Cu3Ag2Pd4 (C2/m, no. 12)
functional: HSE06
DOS within ~0.4 eV of E_F: 0.262 states/eV per atom

In5AuSc (P4/mmm, no. 123), In_{Au}^0 center, 28-atom cell, from the pure elements
functional: PBEsol
formation energy E_f: 1.50 eV

BiAuO2, (001) thin film, about 12 Å thick (on the ordered crystal's own axes), with As for the outermost Bi
functional: HSE06
E_vac − E_VBM: 6.06 eV

Hf2NiAl3 (R-3m)
functional: LAK
DOS within ~0.4 eV of E_F: 0.681 states/eV per atom